crystal, symmetry, case, method, remark, result
G-phase Ti6Co7Al16, -, "Ru replacing Co (Ru_{Co}) (site 1 of 2), 1 in 7", DFT (PBEsol), -, density of states N(E) averaged over approximately E_F ± 0.4 eV 0.781 states/eV per atom; near-E_F spin polarization -3.29 %; M_tot per cell 1.185 μ_B; max. atomic spin moment m_s 0.102 μ_B
HfSnPtS6, "P312, no. 149", "2D slab, 4 layers", HISS, doubtful: the cell may not be fully relaxed, theoretical band-gap energy 2.68 eV
TiMo3, -, "(010) surface slab, about 9 Å thick ({110} on the underlying cubic axes), with Ta for the outermost Ti", hybrid DFT (HSE06), -, theoretical band-gap energy 0.00 eV
Ti2NbMn3, "P4/mmm, no. 123", "neutral Mn vacancy defect (Vac_{Mn}) (next to 8 Ti), 24-atom cell", DFT (PBEsol), -, density of states N(E) averaged over approximately E_F ± 0.4 eV 0.965 states/eV per atom; near-E_F spin polarization -13.32 %; M_tot per cell 2.015 μ_B; max. atomic spin moment m_s 0.432 μ_B
SnPbGe5Se5Te2, "Imm2, no. 44", -, PET-MAD-S 1.6 (machine-learned potential), -, highest Γ-point phonon frequency of the simulation cell 203.9 cm^-1
Mn6Rh5Pd, Cmmm, "(010) surface, 19.1 Å film", DFT (r2SCAN), -, total magnetic moment per atom 2.26 μ_B/atom
Pt3Si, "C2/m, no. 12", "In replacing Si (In_{Si}), 1 in 8", hybrid DFT (HSE06), -, density of states N(E) averaged over approximately E_F ± 0.4 eV 0.258 states/eV per atom
CaMnSb2, P4/nmm, "(101) surface, 4.0 Å film", hybrid DFT (HSE06), not the ground state, total magnetic moment per atom 1.22 μ_B/atom
CaAg2Se2, "P-3m1, no. 164", "(11-20) surface, 8.6 Å film", hybrid DFT (HSE06), -, theoretical E_g (direct) 1.751 eV
NiSe2V2O10, "P-1, no. 2", -, DFT (LDA), -, theoretical maximum bandgap in the neighbourhood of the Fermi energy 0.777 eV; theoretical HOMO-LUMO energy gap ΔE_HL 0.777 eV
Ca2MgPd3Sb4, P-4m2, "neutral Sb vacancy (site 1 of 3), 30-atom cell, from the pure elements", hybrid DFT (HSE06), doubtful: it includes the strain energy of another functional's geometry, ΔE_f 0.85 eV
BaPb2Zr3O9, C2, -, optB86b-vdW, doubtful: it includes the strain energy of another functional's geometry, mixing energy relative to PbZrO3 and BaZrO3 in the Amm2 structure 2.930 meV atom⁻¹
Cs3F2Cl, "P-3m1, no. 164", "(10-10) surface, 7.6 Å film", r2SCAN+rVV10, -, surface energy per unit area 0.41 J m⁻²
Pb3PdO4, "I4/mmm, no. 139", -, TASK, -, median optical transition energy E_med 3.920 eV
Si2CN4, "Aea2, no. 41", "Sn replacing C (Sn_{C}), 1 in 4", vdW-DF3-opt1, doubtful: it includes the strain energy of another functional's geometry, energy of substitution 3.44 eV
La4Bi2AsN2, "C2/m, no. 12", -, PET-OMat-S (machine-learned potential), -, K_0 34 GPa
Cd2ZnSe3, -, "(110) surface slab, about 8 Å thick ({21-30} on the underlying hexagonal axes), with Te for the outermost Se", hybrid DFT (HSE06), -, theoretical band-gap energy 2.61 eV
Mg8Rh2Au, "C2/m, no. 12", "(001) surface, 18.5 Å film", MACE-MPA-0 (machine-learned potential), -, surface energy per unit area 1.17 J m⁻²
MoPt3, "Pmmm, no. 47", -, HSE03, -, density of states N(E) averaged over approximately E_F ± 0.4 eV 0.592 states/eV per atom
ZrPtPd2, Cmcm, "(001) surface, 9.2 Å film", hybrid DFT (HSE06), -, theoretical band-gap energy 0.00 eV
Hf2ZrS3Se3, "P31m, no. 157", "2D slab, 1 layer", HSEsol+SOC, -, theoretical band-gap energy 1.29 eV
Ti4FeCoIn2, "P-1, no. 2", -, vdW-DF-C09, doubtful: it includes the strain energy of another functional's geometry, mixing energy relative to Ti2CoIn and Ti2FeIn in the C2/m structure 2.967 meV atom⁻¹
Ge4P5N3, R3, -, WC, doubtful: it includes the strain energy of another functional's geometry, mixing energy relative to GeN2 and GeP2 in the Pa-3 structure 139.6 meV atom⁻¹
HfSb2, "Pnnm, no. 58", "(010) surface, 18.7 Å film", rev-vdW-DF2, -, work function Φ 4.90 eV